{"compound": "CaMgIn", "space_group": "Pnma", "system": "(001) surface, 13.1 Å film", "method": "r²SCAN", "DOS within ~0.2 eV of E_F [states/eV per atom]": 0.701}
{"compound": "SrRu2Ge2", "space_group": "I4/mmm, #139", "system": "(100)-oriented surface, slab thickness = 6.4 Å", "method": "r²SCAN", "DOS within ~0.2 eV of E_F [states/eV per atom]": 0.605}